Simulation summary

tetragonal F₅OScW (I4/m) by r2SCAN+U => theoretical smallest direct band-gap energy Eg,dir 1.78 eV
Be2Ge5N8 (C2/m) by HSE06 => theoretical smallest direct band-gap energy Eg,dir 3.96 eV, theoretical band gap with SOC 3.91 eV
PH4Br (P4/nmm) by HSE06 => theoretical smallest direct band-gap energy Eg,dir 5.42 eV, theoretical band gap with SOC 5.14 eV
monoclinic Bi₂HfO₄S (P2₁/c) by HSE06 => theoretical smallest direct band-gap energy Eg,dir 2.45 eV